Simulation summary

We ran HSE06+D3(BJ) on interstitially incorporated O close to where an amorphous Al2O3 film meets a single layer of MoS2 (0.2 Å into the monolayer MoS2 from interface 1, bonded to 1 S at charge 0, bonded to 1 Al + 1 S at charge -2) (remark: one site in one model; shallow levels aren't counted; includes a wider rearrangement of the stack) and found that its stable charge across the gap of monolayer MoS2 is 0.00 e.
We ran r²SCAN+rVV10 on F_O at a singly Hf-coordinated O dangling-bond site near the amorphous HfO2/1L-MoS2 interface (2.0 Å deep in a-HfO2, measured from interface 1) (remark: one site in one model; shallow levels aren't counted) and found that its stable charge across the gap of monolayer MoS2 is 0.00 e.